the reaction Ta(HBr)(NH)* → Ta(NH)* + HBr* on N-terminated ε-TaN(10-11) by r²SCAN+rVV10//rev-vdW-DF2 (remark: the same calculation in rev-vdW-DF2 missed its lab check) => ETS − EIS, with the adsorbed reactant as initial state 0.16 eV
diamond-cubic Ge, lattice vacancy complexed with interstitial F, net spin 0 μB at charge +1 and 1 μB at charge 0 by hybrid DFT (HSE06) => mass-weighted displacement ΔQ between charge states +1 and 0 4.27 amu^½ Å, maximum ionic displacement between the +1 and 0 charge states 0.42 Å
gaseous SiMe3(OCH2CF3) by PBE0-D3(BJ) => electric dipole moment 2.28 D, E_HOMO -8.05 eV, calculated HOMO-LUMO energy gap 7.75 eV, ZPVE 417.8 kJ mol⁻¹, S°(298 K) 471 J/(mol K), strongest IR band position (harmonic) 1188 cm^-1
abstraction Ga(CH3)3(g) + H(g) → Ga(CH2)(CH3)2(g) + H2(g) by CCSD(T)//ωB97X-D3(BJ) => enthalpy of reaction at 298 K -21.3 kJ mol⁻¹
the gas-phase dissociative ionization e⁻ + GeMe(NMe2) → GeMe + NMe2⁺ + 2 e⁻ by ωB97M-V//ωB97X-D3(BJ) (remark: not checked against measurements; a ground state's spin is unsure; the ion is taken intact, though it has a lower isomer) => reaction threshold energy from thermochemistry at 0 K 12.06 eV
Ti2PbC MAX phase, r2SCAN structure by LAK => Sharvin conductance per unit area through the (0001) plane 0.278 ×10¹⁵ S/m², Sharvin conductance per unit area through the (10-10) plane 0.706 ×10¹⁵ S/m², Sharvin conductance per unit area through the (11-20) plane 0.702 ×10¹⁵ S/m², Sharvin conductance per unit area through the (10-11) plane 0.699 ×10¹⁵ S/m²
C2H2 adsorbed on Rh(111) with an Si precoverage of 15.9 nm⁻², 1.01 nm² cell by r²SCAN+rVV10//rev-vdW-DF2 (remark: the same calculation in rev-vdW-DF2 missed its lab check on clean surfaces; the slab's lower magnetic state isn't used) => Ead (negative = bound) -2.41 eV, adsorption energy difference from the bare surface (positive if weaker) 0.74 eV
amorphous In-Ga-Zn oxide (In:Ga:Zn = 1:4:1), In atom (bonded to 5 O; 3.96 Å from the defect) at an O vacancy (charge +2; the missing O was bonded to 1 In and 2 Ga; nearest metals Ga at 2.1 Å, Ga at 2.3 Å, Ga at 2.5 Å, In at 2.9 Å and Ga at 2.9 Å) by DFT (r2SCAN) (remark: such values missed their lab check, which had only other elements; a learned potential made the glass) => ¹¹⁵In quadrupolar coupling constant C_Q -241 MHz, asymmetry ηQ of the quadrupole coupling tensor 0.63
InGaZnO4 (amorphous, quench rate = 3 K/ps), H atom (of a hydroxyl; nearest O at 0.984 and 1.84 Å; its O has Zn at 1.97 Å (which has 4 O), Zn at 2.05 Å (4 O), In at 2.22 Å (5 O)) at an O vacancy holding two H (charge +2; as one H on metal and a hydroxyl; the missing O was bonded to 3 Ga; nearest metals Ga at 1.6 Å, Ga at 2.1 Å, Ga at 2.7 Å, Ga at 2.9 Å and In at 3.4 Å) by DFT (r2SCAN) (remark: such values missed their lab check, which had only other elements; a learned potential made the glass; includes a lasting rearrangement of the glass) => ²H NMR quadrupolar coupling parameter C_Q 0.239 MHz, asymmetry ηQ of the quadrupole coupling tensor 0.01
gaseous GeH3(OtBu), name: (tert-butoxy)germane by ωB97M-V without VV10//ωB97X-D3(BJ) => μ 1.17 D
HOCl + SiH(SiH3)3 reaction yielding HCl + Si(OH)(SiH3)3 in water, undissociated molecules at 1 mol/L in pure water, no explicit solvent by ωB97M-V/C-PCM//B3LYP-D4 (remark: checked against only a few measurements) => free energy of reaction ΔGr (T = 25 °C) -307.2 kJ mol⁻¹
Ni(CH2CHCH2)2 on the mixed nickel/silicon-terminated NiSi (111) surface by r²SCAN+rVV10//rev-vdW-DF2 (remark: the same calculation in rev-vdW-DF2 missed its lab check) => Ead (negative = bound) -3.56 eV, formation energy relative to Ni(s), CH4(g) and H2(g) 4.51 eV
substitutional tin on an tantalum site in a-Ru50Ta50, mean over sites by RPBE on r²SCAN geometries (remark: the same calculation in r2SCAN missed its lab check; a learned potential made the glass; only 2 sites gave a value; sites were chosen for an easy hop of the host's atom) => vacancy-mechanism activation energy referenced to Ta self-diffusion, ΔEm − Eb with Eb positive for attraction -0.74 eV
dissociation step *Ir(C2H4)2 → *Ir(C2H4) + *C2H4 on the (211) facet of Ir by RPBE//rev-vdW-DF2 (remark: this method puts whole depositions too far uphill) => energy of reaction with all species adsorbed separately -0.96 eV
one Li atom adsorbed on free-standing monolayer graphene with a pentagon-heptagon grain boundary of tilt angle 21.8° by RPBE on r²SCAN+rVV10 geometries (remark: the same calculation in r2SCAN+rVV10 missed its lab check) => adsorption energy at the most stable site, relative to the isolated atom (positive = bound) 1.47 eV, ETS (through-sheet penetration, free atom = 0) 2.03 eV, energy at the global minimum site vs. adatom on the pristine sheet -0.44 eV, saddle-point energy for permeation through the sheet, relative to an adatom on the pristine sheet 3.06 eV
wurtzite ZnO, O self-interstitial, in its lowest form at each charge by hybrid DFT (HSE06) (remark: not checked against measurements) => E_f(strained) − E_f(unstrained) for q = +1 at EF = E_VBM, hydrostatic ΔV/V0 = -1.5% 199 meV, E_f(strained) − E_f(unstrained) for q = +1 at EF = E_VBM, hydrostatic ΔV/V0 = +1.5% -193 meV, formation enthalpy change of the defect in charge state +1 with -2% equibiaxial strain in the (001) plane, Fermi energy at the valence-band edge 314 meV, formation enthalpy change of the defect in charge state +1 with +2% equibiaxial strain in the (001) plane, Fermi energy at the valence-band edge -328 meV, E_form(ε = -1%) − E_form(ε = 0), uniaxial σ ∥ [100], q = +1, EF = EV, lowest-energy orientation 46 meV, E_form(ε = +1%) − E_form(ε = 0), uniaxial σ ∥ [100], q = +1, EF = EV, lowest-energy orientation -51 meV
Al3Sc (Pm-3m), Ru on Sc's site at the superlattice intrinsic stacking fault on (111), with a shift of 1/3[-1-12] by DFT (r2SCAN) => Q_Bader(Ru), site nearest the fault plane -2.78 e, nearest-neighbour distance of Ru at the site closest to the fault plane 2.541 Å, net atomic charge of Ru from Bader analysis, far from the fault -2.85 e, shortest interatomic distance to Ru at a site far from the fault 2.468 Å, ΔV_rel at a site remote from the fault plane -7.7 Å³
AlSb (F-43m, No. 216), substitutional N on the Sb site at the (111) intrinsic stacking fault, charge 0, relative to its site in the bulk by r²SCAN (VASP) (remark: not checked against measurements) => segregation energy E_seg (negative if favourable) in locally hexagonal stacking, 0.5 Å from the fault centre on the anion-face side 0.022 eV, site energy ΔE in a hexagonal (h) stacking environment, 3.1 Å from the centre of the planar defect towards the cation-terminated face 0.022 eV, site energy at 4.0 Å from the fault center toward the anion face (cubic stacking) 0.015 eV, site energy at 11.2 Å from the fault center toward the anion face (cubic stacking) 0.002 eV
cyclopentadiene dehydrogenation (CpH* → (Cp)* + H*) on Al-terminated Al3Ta(110) by rev-vdW-DF2 => stretched C-H bond length in the TS geometry (bond breaking) 1.41 Å, modulus of the imaginary harmonic frequency of the transition structure on a rigid slab 1035 cm^-1, net Bader charge of the adsorbate at the transition state -0.56 e, ZPVE correction to the forward barrier height -0.17 eV
In-site Al with added H close to the a-Al2O3/a-In3GaZn2O8 interface, 6.6 Å into the amorphous In3GaZn2O8 from interface 1 by hybrid DFT (HSE06) (remark: one site in one model; not checked against measurements) => EB, positive when bound, relative to interstitial H 5.3 Å deep in amorphous In3GaZn2O8, EF at the centre of the amorphous In3GaZn2O8 gap -0.27 eV, hydrogen binding energy with respect to interstitial H 5.3 Å into amorphous In3GaZn2O8 (positive = bound), Fermi level at the conduction-band minimum of amorphous In3GaZn2O8 -0.27 eV
bare Cu(111) substrate, ordered monolayer of the thiol C7H8S (R-SH → RS* + ½ H2, R = benzyl), 5.21 molecules per nm², 2 per cell by rev-vdW-DF2 (remark: this kind of calculation missed its lab check; without the metal adatoms that real thiolates bind) => SAM thickness (uncoated surface's top atom to molecules' top atom, H atoms excluded) 7.1 Å
single gas-phase pair of neutral As and Kr atoms, lowest electronic state found, spin-unrestricted by scalar-relativistic Hartree-Fock (remark: unlike r2SCAN's) => number of excess majority-spin electrons at a distance of 0.7 Å 3, number of excess majority-spin electrons at a distance of 2.4 Å 3
gas-phase ion-pair formation e⁻ + NiCl2(SMe2) → NiCl(SMe2)⁺ + Cl⁻ + e⁻ by r²SCAN-D4//ωB97X-D3(BJ) (remark: not checked against measurements; an electronic state is unsure) => reaction threshold energy from thermochemistry at 0 K 7.41 eV
elementary step CH2* + * → CH* + H* on NbSi2(10-12) with Si termination by RPBE//rev-vdW-DF2 => ETS − EIS, with the adsorbed reactant as initial state 0.60 eV
oxygen vacancy with incorporated nitrogen near the interface of amorphous SiO2 on amorphous InGaZnO4, model 2, 1.3 Å into the amorphous InGaZnO4 from interface 2 by TASK (remark: one site in one model; one charge is only metastable; the glass itself may hold the carrier; the passivant doesn't stay bonded at the defect; includes a wider rearrangement of the stack; an unsure charge correction; the same calculation in HSE06 missed its lab check) => E(+4/+3) − EV, with EV of amorphous InGaZnO4 -0.13 eV
an adlayer of Cp on Si-terminated IrSi(011) (axes b < a < c), 1.57 nm² cell by optB88-vdW//rev-vdW-DF2 (remark: not checked against measurements; at best metastable in rev-vdW-DF2; a forced packing, past saturation) => E_f per adsorbate at 5.7 nm⁻² (average, referenced to CH4(g) and H2(g)) 6.11 eV
Sc:AlN (layered hexagonal, held planar, 16.7 cat.% Sc, full dopant columns along [0001]), stress-free, Al40Sc8N48 cell by DFT (PBEsol) (remark: not checked against measurements) => relative energy with respect to the wurtzite phase 126.2 meV per formula unit
slab model of the orthorhombic Pca21 HfO2 (100) surface (free-standing, 6 cation layers), polar axis c, with 2 NH3 taken up on each face per 25 Å² cell by r²SCAN+rVV10 (remark: not checked against measurements; it may have no barrier to the lower form; only metastable) => surface formation energy (mean of both faces, relative to the crystal and free NH3 at 0 K) 0.62 J m-2, formation energy relative to monoclinic P21/c bulk and gas-phase NH3 at 0 K 207.4 meV per cation, E_ads per NH3 on the clean slab (negative if exothermic) -1.078 eV, relative energy (vs. this slab's lowest-energy structure found) 19 meV per cation
diamond cubic Si (Fd-3m, No. 227), substitutional Rh dopant, charge 0, spin 1/2, about C3v symmetry, nucleus: Si with 4 Si at 2.35 to 2.36 Å, 3.79 Å from the atom with the most spin, mean of 3 alike by DD-PBE0 on HSE06 geometries (remark: sensitive to the k-mesh; the isotropic part lacks core polarization) => isotropic hyperfine constant a(²⁹Si) -22.4 MHz, silicon-29 dipolar hyperfine coupling constant (A∥ − A_iso)/2 -3.53 MHz
Si2 adsorbed on the (100) facet of RuAl with Al as the terminating layer by rev-vdW-DF2 => d_min(Si–Al), adsorbate Si to surface Al 2.56 Å, d_min(Si–Ru), adsorbate Si to surface Ru 2.90 Å, d_Si–Si of the adsorbed species 2.56 Å
Sb adatom on a freestanding 1T-phase ZrSe2 monolayer by r²SCAN+rVV10 (remark: such values missed their lab check) => (2+/+) defect level above the top of the valence band 0.05 eV, (2+/+) defect level below the bottom of the conduction band 0.79 eV, (+2/+1) charge transition level relative to the vacuum level -5.94 eV, (+/0) defect level above the top of the valence band 0.67 eV, (+/0) defect level below the bottom of the conduction band 0.17 eV, (+1/0) charge transition level relative to the vacuum level -5.32 eV
polar Pca2₁ phase of Hf0.5Zr0.5O2 with 18.8 cat.% Fe and compensating vacancies on 4.69% of O sites, stress-free, one quasi-random Hf13Zr13Fe6O61 cell, uniform polarization reversal with the polar and spacer layers swapping roles by HSE06 on r²SCAN+rVV10 geometries (remark: not checked against measurements; includes an atom's hop to another site; an electronic state is unsure) => switching barrier Eb 49.8 meV per formula unit